With r2SCAN+rVV10, we obtain for Fe3VS4 in No. 186 a volume of 15 Å³/atom.
Calculations on Co3MnSe4 in No. 164 with r2SCAN+rVV10 yield a volume of 18 Å³/atom.
With r2SCAN, we obtain for La5CoGa2 in Pbam a volume of 29 Å³/atom.
Calculations on CuGaO3 in R-3 with r2SCAN yield a volume of 10 Å³/atom.
With r2SCAN, we obtain for SrNi4Si in No. 143 a volume of 16 Å³/atom.
Calculations on Y3HfN4 in No. 65 with r2SCAN yield a volume of 14 Å³/atom.
Calculations on Lu2ZrO5 in No. 1 with r2SCAN yield a volume of 13 Å³/atom.
With r2SCAN+rVV10, we obtain for LaSi3As5 in No. 4 a volume of 23 Å³/atom.
Calculations on Mg2MnVO4 in No. 51 with r2SCAN+U yield a volume of 10 Å³/atom.
With r2SCAN+rVV10, we obtain for Be4P2S in No. 119 a volume of 13 Å³/atom.
Calculations on In3WN5 in P21 with r2SCAN yield a volume of 17 Å³/atom.
Calculations on V4SbTe3 in P63/mmc with r2SCAN+rVV10 yield a volume of 22 Å³/atom.
With r2SCAN, we obtain for CuZr2O5 in No. 9 a volume of 11 Å³/atom.
Calculations on In3O4 in No. 71 with r2SCAN yield a volume of 15 Å³/atom.
With r2SCAN, we obtain for TaW2Ge in No. 40 a volume of 16 Å³/atom.
With r2SCAN, we obtain for KSrHfNbO6 in F-43m a volume of 13 Å³/atom.
With r2SCAN, we obtain for Ti5V2MnC8 in No. 139 a volume of 10 Å³/atom.
Calculations on MoSbO4 in I41md with r2SCAN+U yield a volume of 12 Å³/atom.
With r2SCAN+U, we obtain for Ba2MnF7 in No. 15 a volume of 16 Å³/atom.
Calculations on MgNpRuO6 in No. 163 with r2SCAN yield a volume of 12 Å³/atom.
Calculations on Ba4CuO4 in No. 8 with r2SCAN yield a volume of 22 Å³/atom.
Calculations on HfRh6Zn5 in Cmmm with r2SCAN yield a volume of 14 Å³/atom.
With r2SCAN+U+rVV10, we obtain for AgVNO5 in No. 2 a volume of 12 Å³/atom.
Calculations on VCu in No. 11 with PBEsol yield a volume of 12 Å³/atom.
Calculations on La2Th3 in No. 166 with r2SCAN+rVV10 yield a volume of 32 Å³/atom.
With r2SCAN+rVV10, we obtain for IrTeF7 in P2/c a volume of 13 Å³/atom.
With r2SCAN+rVV10, we obtain for Y3BiO6 in No. 4 a volume of 15 Å³/atom.
With r2SCAN+U+rVV10, we obtain for Cr2SnO5 in No. 52 a volume of 11 Å³/atom.
With r2SCAN, we obtain for Zn5N3 in P-31m a volume of 13 Å³/atom.
With r2SCAN+rVV10, we obtain for HgWI6 in No. 2 a volume of 40 Å³/atom.
Calculations on YFe4B in P6/mmm with r2SCAN yield a volume of 13 Å³/atom.
Calculations on SiB2CS2 in No. 156 with r2SCAN+rVV10 yield a volume of 13 Å³/atom.